## BeTe2Zn (#31), mobile holes (h⁺)
HSE06 + SOC results
maximum power factor per unit relaxation time (PF/τ) at 300 K: 5.3 ×10¹⁰ W/(m K² s)
maximum power factor per unit relaxation time (PF/τ) at 600 K: 17 ×10¹⁰ W/(m K² s)
maximum power factor per unit relaxation time (PF/τ) at 900 K: 30 ×10¹⁰ W/(m K² s)

## triclinic O3W (#2), mobile holes (h⁺)
HSE06 + SOC results
maximum power factor per unit relaxation time (PF/τ) at 300 K: 19 ×10¹⁰ W/(m K² s)
maximum power factor per unit relaxation time (PF/τ) at 600 K: 48 ×10¹⁰ W/(m K² s)
maximum power factor per unit relaxation time (PF/τ) at 900 K: 64 ×10¹⁰ W/(m K² s)

## AuGaO2 (#166), conduction electrons
HSE06 + SOC results
maximum power factor per unit relaxation time (PF/τ) at 300 K: 2.9 ×10¹⁰ W/(m K² s)
maximum power factor per unit relaxation time (PF/τ) at 600 K: 8.0 ×10¹⁰ W/(m K² s)
maximum power factor per unit relaxation time (PF/τ) at 900 K: 15 ×10¹⁰ W/(m K² s)

## CuAu-ordered GaAlAs2 (P-4m2), holes
r2SCAN + SOC results
maximum power factor divided by relaxation time at 300 K with a Seebeck coefficient magnitude of at least 100 μV/K: 8.0 ×10¹⁰ W/(m K² s)
maximum power factor divided by relaxation time at 600 K with a Seebeck coefficient magnitude of at least 100 μV/K: 33 ×10¹⁰ W/(m K² s)